Computed values

## vapor-phase conversion of ReF6 to Re(N(CH3)2)F5 by protonolysis with HN(CH3)2 (byproduct HF)
ωB97M-V//ωB97X-D3(BJ) results
remark: this method missed its lab check on activation energies; strong spin-orbit coupling is left out
activation enthalpy at 298 K relative to the separated reactants on the doublet surface: 29.9 kJ mol⁻¹

## pristine bixbyite-type In2O3(111), C atom (bonded to 3 H and Si; C-Si 1.88 Å) of intact adsorbed SiMe2(NMe2)2, coverage 0.56 per nm²
PBEsol ΔSCF on r²SCAN+rVV10 geometries results
remark: not checked against measurements
ΔBE(C 1s) relative to C bonded to 3 H and 1 Si in Me2Si(NMe2)2(g): 0.55 eV

## monoclinic Ga2O3, S_O-Va_Ga associate, on the Ga site with 4 O neighbours at a mean 1.84 Å and the O site with 3 Ga neighbours at a mean 1.87 Å, net spin 1 μB at charge 0 and 0 μB at charge -1
r2SCAN results
remark: the same atoms are lower as another defect; the host also self-traps holes; such energies were too low in their lab check
vertical photoluminescence energy for hole capture at charge -1: 1.13 eV

## amorphous In-Ga-Zn oxide (In:Ga:Zn = 2:1:3), Zn atom (bonded to 4 O; to 5 O without the defect; 2.17 Å from the defect) at an O vacancy with one H 3.7 Å away (charge +1; as H on metal; the missing O was bonded to 3 In and 2 Zn; the metals nearest to the vacant site are Zn at 2.2 Å, In at 2.2 Å, In at 2.3 Å, In at 2.5 Å and Zn at 2.5 Å)
r2SCAN results
remark: not checked against measurements; a learned potential made the glass; without the cell's charged background, about 0.2 eV higher per unit of positive charge; with the core hole its sign may differ
Zn 1s BE shift (initial state only) vs. mean Zn BE of the defect-free film: 0.24 eV
Zn 1s BE shift (initial state only, same atom, defective minus pristine): 0.46 eV

## N on O's site near the interface of amorphous Al2O3 on amorphous InGaZnO4, 1.4 Å into the amorphous Al2O3 from interface 2, at a site bonded to 3 Al
TASK results
remark: one site in one model; the glass itself may hold the carrier; includes a wider rearrangement of the stack; not converged with the cell's size; an unsure charge correction; the same calculation in HSE06 missed its lab check
ε(+5/+4) − E_VBM, a-InGaZnO4: 0.43 eV
ε(+4/0) − E_VBM, a-InGaZnO4: 0.70 eV

## pristine Ru(0001), surface Ru atom (bonded to 9 Ru, and to N of the adsorbate; 0.1 Å above the adsorbate-free surface's top heavy atom; one of 3 alike) beside intact adsorbed Ta(NtBu)(NEt2)3, coverage 0.63 per nm²
r²SCAN on r²SCAN+rVV10 geometries results
ground-state Bader charge of Ru: 0.14 e
QTAIM charge of Ru in the presence of the core hole, including the hole's charge: -0.15 e
spread of initial-state Ru 3d5/2 binding-energy shifts over like sites (maximum minus minimum): 0.07 eV

## hydroxylated α-cristobalite SiO2(101) (single silanols, 4.9 OH/nm²), band of the Si-O stretch of O bonded to Mo and Si (mixed with the Mo-O stretch of O bonded to Mo and Si; one mode per cell) at the reacting site before the step O-MoOCl3* + H2S → O-MoOCl2(SH)* + HCl (earlier: MoOCl4 binds at O-H and loses Cl as HCl), 1.6 nm² cell
PBEsol results
remark: such values missed their lab check in r2SCAN+rVV10
harmonic wavenumber: 945 cm^-1

## bare Si0.5Ge0.5(100), with buckled dimers (p(2×2)), F atom (bonded to Si of the surface) of reacted BF3 (split into BF2 (on Ge) and F (on Si)), coverage 0.82 per nm²
r²SCAN+rVV10 results
remark: one random arrangement of the alloy; other products may be lower
adsorbate–substrate bond distance d(F–Si): 1.61 Å
height along the surface normal, measured from the adsorbate-free slab's topmost heavy atom: 1.1 Å

## amorphous oxide of In and Ga in the atomic ratio 3:1, H atom (of a hydroxyl; nearest O at 0.979 and 1.98 Å; its O has In at 2.16 Å (which has 5 O), In at 2.36 Å (7 O), In at 2.47 Å (6 O)) at interstitial H (charge +1; as a hydroxyl; nearest metals In at 2.7 Å, In at 2.7 Å, In at 2.8 Å, In at 2.9 Å and In at 3.0 Å)
HSE06 on r²SCAN geometries results
remark: such values missed their lab check, which had only other elements; a learned potential made the glass; includes a lasting rearrangement of the glass
²H quadrupole coupling C_Q (eQV_zz/h): 0.254 MHz
electric-field-gradient (EFG) asymmetry η: 0.05

## amorphous In-Ga-Zn oxide (In:Ga:Zn = 1:3:6), Ga atom (bonded to 4 O; 3.58 Å from the defect) at an O vacancy holding one H (charge -1; as H on metal; the missing O was bonded to 4 Zn; nearest metals Zn at 1.6 Å, Zn at 1.8 Å, Zn at 1.8 Å, Zn at 2.3 Å and Zn at 3.1 Å)
HSE06 on r²SCAN geometries results
remark: such values missed their lab check; a learned potential made the glass; metals trap two of the electrons, and in HSE06 such forms are almost never as stable as charge +1
C_Q (e²qQ/h) of ⁷¹Ga: 16.8 MHz

## wurtzite AlN, Ga_Al-Va_N associate, charge 0, spin 1/2, about C1 symmetry, nucleus: Al with 3 N at 1.88 to 1.91 Å, 3.09 Å from the atom with the most spin
PBEsol on HSE06 geometries results
remark: the isotropic part lacks core polarization
isotropic ²⁷Al HFCC: 114 MHz
²⁷Al dipolar hyperfine coupling b (A∥ = a_iso + 2b): 8.23 MHz

## H-terminated Ge(111) (one H per surface Ge atom), etch step (*Ge)2GeH2 → the surface without it + GeH2(g) (GeH2 leaving; once the site has reacted with 1 H2), 1.25 nm² cell
HSE06-D3(BJ)//r²SCAN+rVV10 results
remark: r2SCAN+rVV10 missed its lab check on barriers; a lower path may exist; includes the relief of any strain from the step before; no saddle was found
activation energy: 3.63 eV

## Sn_5 on clean TiC(100), lowest form found, unreacted with the surface
RPBE results
remark: the same calculation in r2SCAN+rVV10 missed its lab check; a larger cell may hold a lower, longer shape
Eb/n relative to isolated adatoms (positive = attractive): 0.86 eV
dissociation energy for loss of one atom as an isolated adatom: 0.77 eV
cohesive energy per atom of the adsorbed cluster, including its bonding to the surface, vs. free atoms (positive = bound): 3.02 eV
binding energy relative to separate adsorbed clusters of 3 and 2 atoms (positive if bound): 0.83 eV

## pristine Pt(111), O atom (bonded to 3 Pt of the surface) of the adsorbed product of the step OH* → O* + H* (earlier: OH is adsorbed alone), coverage 0.94 per nm²
r²SCAN ΔSCF on r²SCAN+rVV10 geometries results
remark: not checked against measurements; the program warned about the relaxation's electronic state; the product may have lower forms
O 1s BE shift from O with 2 bonded H neighbors in H2O vapor (WF of the adsorbate-free surface added): -4.22 eV
initial-state O 1s binding energy shift (vs. O bound to 2 H in gaseous H2O, work function of the adsorbate-free surface added): 2.64 eV
final-state (FS) term of the O 1s CLS (ref. O bound to 2 H in H2O gas, adsorbate-free surface WF added): -6.86 eV

## Cu segregated to the Rh(111)/Ru(0001) coherent interface, one solute atom per 0.75 nm², matched at 1:1 surface cells, rotated by 0°, Ru strained by -0.6% and -0.6%
RPBE results
remark: not checked against measurements; an idealized interface, with no sites tried inside the Ru
segregation energy at the preferred site with respect to the substitutional position in bulk Rh (negative = exothermic): -0.05 eV

## antiparallel bilayer of GaSe-type AlTe sliding from AbbA BaaB to AbbA CbbC stacking, sites lettered from the bottom, anions in capitals
LDA results
remark: not checked against measurements
lattice constant (fixed at the monolayer value): 4.025 Å
ΔE_slide out of AbbA BaaB stacking: 19.57 meV per unit cell
sliding barrier per area (out of AbbA BaaB stacking): 1.395 meV/Å²
sliding energy barrier out of the AbbA CbbC stacking: 16.60 meV per unit cell
peak interlayer shear stress (out of AbbA BaaB stacking): 283 MPa

## diamond (C), point defect Rh_C, net spin 1 μB at charge 0 and 0 μB at charge -1
HISS results
remark: the spin is unsure; such values missed their lab check
structural relaxation energy of the q = 0 state from the atomic positions of the q = -1 state: 0.38 eV
Huang-Rhys parameter for charge state 0, from the relaxed geometry of charge state -1: 14
effective mode energy in charge state 0, one-dimensional 0/-1 configuration coordinate: 28 meV
structural relaxation energy of the q = -1 state from the atomic positions of the q = 0 state: 0.29 eV
Huang-Rhys parameter for charge state -1, from the relaxed geometry of charge state 0: 8.1
effective mode energy in charge state -1, one-dimensional 0/-1 configuration coordinate: 35 meV

## a single W adatom on Cu(100) with Ta in a quarter of its top layer
RPBE results
remark: not checked against measurements; a lower route may have been missed; a lower site may have been missed; the adatom is metastable, as it's lower once it enters or rearranges the surface; it may sink or react before it hops; the adatom is partly embedded, or the surface buckles under it; the added element's arrangement is assumed
energy barrier for the exchange mechanism with a surface atom: 0.098 eV

## one adsorbed indium atom at a step with a triangular microfacet (B type) on the (111) surface of iridium
RPBE results
ΔE(terrace → step foot): -0.581 eV

## decomposition of TiCl4* into TiCl3* and Cl* over Si-terminated C54 TiSi2(111) with N(CH3)2 preadsorbed at 3.7 × 10¹⁴ cm⁻², 1.36 nm² cell
rev-vdW-DF2 results
remark: this method missed its lab check on clean surfaces' barriers; the surface itself rearranges; the layer rearranges into a higher form than its reference, and a lower one may exist
ETS − EIS, with the adsorbed reactant as initial state: 1.26 eV
TS energy vs. gas-phase reactant: 0.59 eV

## a single Ta adatom on W(100)
PBEsol results
remark: the same calculation in r2SCAN+rVV10 missed its lab check on metal adatoms
energy change on adsorbing an isolated atom on the surface (negative if bound): -9.047 eV

## the reaction SiH2CH3* → SiHCH3* + H* on Si-terminated ZrSi2(021) (axes c < a < b)
rev-vdW-DF2 results
TS Si···H distance (bond cleavage): 2.18 Å
transition-state imaginary-mode wavenumber with immobile slab atoms, sign dropped: 626 cm^-1
q_Bader(ads) at the TS: -0.44 e
ΔZPE‡ (forward): -0.10 eV

## fluorinated ZnO(10-10) in the wurtzite structure, 11.9×10¹⁴ F/cm², ligand transfer F* + TiBr4 → Br* + TiFBr3, which hands Br to a top Zn atom (originally bonded to 4 F and 1 O), 1.34 nm² cell
HSE06-D3(BJ)//r²SCAN+rVV10 results
remark: r2SCAN+rVV10 missed its lab check on barriers; a higher saddle may lie on the way; a ligand has nearly transferred in the adsorbed state; a lower path may exist; the barrier may be largely the molecule's release from another site; the surface is metastable, as it has a lower form
forward activation barrier starting from the adsorbed reactant: 0.85 eV
overall barrier including desorption (largest rise from any state to a later one): 0.85 eV

## reaction Ni(CH2CHCH2)(Cp)* → Ni(cyclo[CCHCHCHCH])(CH2CHCH2)* + H* on Al/Ni-terminated NiAl(110)
harmonic transition-state theory on optB88-vdW//rev-vdW-DF2 results
remark: the same calculation in rev-vdW-DF2 missed its lab check on barriers; an adsorbate's ring lies on the surface, and has nearly left its metal
log10 of the reverse reaction rate per site in s⁻¹ at unit coverages and 300 °C: -0.5